According to ωB97M(2) with measured sublimation enthalpies, the reaction WOF4(g) + H2(g) + 4/3 NH3(g) → W(s) + 2/3 N2(g) + H2O(g) + 4 HF(g) (remark: the same calculation in ωB97M-V missed its lab check) has a reaction enthalpy at 298 K of 2.55 eV.
At the ωB97M-V with measured sublimation enthalpies level, the reaction Ru(hfac)2(CO)2(g) + CH3CH2OH(g) → Ru(s) + 2 Hhfac(g) + CH3CHO(g) + 2 CO(g) (Hhfac: hexafluoroacetylacetone (enol), hfac: hexafluoroacetylacetonate) (remark: this method missed its lab check) shows a reaction enthalpy at 298 K of 1.69 eV.